{"compound": "AgSn2Bi3", "space_group": "P-3m1, No. 164", "method": "r²SCAN+rVV10", "density [g/cm3]": 8.55, "energy relative to the most stable decomposition products [meV/atom]": 60, "cohesion energy [eV per atom]": 2.90, "total density of states (TDOS) at EF [per eV per atom]": 0.18}
{"compound": "Nb2Ni3P4", "space_group": "P-3m1, No. 164", "method": "r²SCAN+rVV10", "density [g/cm3]": 6.51, "energy relative to the most stable decomposition products [meV/atom]": 37, "cohesion energy [eV per atom]": 5.48, "total density of states (TDOS) at EF [per eV per atom]": 0.57}
{"compound": "FeCoPd4Be6", "space_group": "P4/mmm", "system": "double counting: fixed, bands: pbesol, kelvin: 600", "method": "PBEsol+DMFT at 600 K with a fixed double counting", "minimum of the magnetic-ion character at the VBM and at the CBM (DMFT, 0 if gapless or if the gap is set by a wide band) [%]": 0.00}
{"compound": "RuAl2Sn4", "space_group": "P2/m", "method": "r2SCAN", "volume [A^3/atom]": 23.9}
{"compound": "Ta3N2", "space_group": "Pmn21", "method": "r2SCAN", "volume [A^3/atom]": 12.3}
{"compound": "BaMnF4", "space_group": "Cmc21, No. 36", "method": "r²SCAN+U", "modulus of elasticity in shear [GPa]": 24, "Young's modulus (Y) [GPa]": 62}
{"compound": "MgZnGa2O5", "space_group": "C2/m, No. 12", "system": "no spin", "method": "r²SCAN+U", "density [g/cm3]": 5.55}
{"compound": "ZrTiVO6", "space_group": "Ama2, No. 40", "method": "r²SCAN+U", "net magnetization [μ_B/atom]": 0.00}
{"compound": "CaCoTeO5", "space_group": "C2/c, No. 15", "method": "r²SCAN+U", "density [g/cm3]": 4.87, "energy relative to the most stable decomposition products [meV/atom]": 15}
{"compound": "Sc2VFe3", "space_group": "P63/mmc", "method": "r2SCAN", "site magnetic moment (max.) [Bohr magnetons]": 2.41, "Js [T]": 0.33, "absolute DOS spin polarization at EF [%]": 22}
{"compound": "Ti2MnCu", "space_group": "Fm-3m, No. 225", "method": "r2SCAN", "bulk modulus B [GPa]": 172}
{"compound": "Ti4Mn3Al", "space_group": "P4/mmm", "method": "r2SCAN", "remark": "the magnetic order is undecided", "site magnetic moment (max.) [Bohr magnetons]": 2.90, "Js [T]": 0.16, "absolute DOS spin polarization at EF [%]": 49, "FM stabilisation energy against the most favourable competing order [meV per magnetic atom]": 3}
{"compound": "MnMo3N2", "space_group": "Imm2, No. 44", "method": "r2SCAN", "density [g/cm3]": 8.79, "energy relative to the most stable decomposition products [meV/atom]": 115, "cohesion energy [eV per atom]": 5.27, "total density of states (TDOS) at EF [per eV per atom]": 0.50}
{"compound": "La5Ni2As", "space_group": "I4/mcm, No. 140", "method": "PET-MAD, harmonic, on a structure that the potential relaxed and DFT didn't", "lowest zone-center optical phonon frequency (MLIP, imaginary shown as negative) [1/cm]": -17, "highest Γ-point phonon frequency without LO-TO splitting (machine-learning potential) [1/cm]": 138, "lowest vibrational wavenumber among modes that double the unit cell (machine-learned force field, negative when imaginary) [1/cm]": -21, "MLIP minimum phonon frequency ω_min (negative if imaginary, otherwise 0) [1/cm]": -21, "highest phonon frequency from a machine-learned interatomic potential [1/cm]": 139}
{"compound": "Sc2InGa", "space_group": "Fm-3m", "method": "r2SCAN", "bulk modulus B [GPa]": 76}
{"compound": "BeMnO2", "space_group": "Pca21, No. 29", "method": "PBEsol+DMFT at 600 K, paramagnetic", "largest instantaneous local magnetic moment along one axis from DMFT [Bohr magnetons]": 4.83, "largest long-lived local moment along one axis in paramagnetic DMFT [Bohr magnetons]": 4.81, "DMFT band gap in the paramagnetic phase [eV]": 4.0}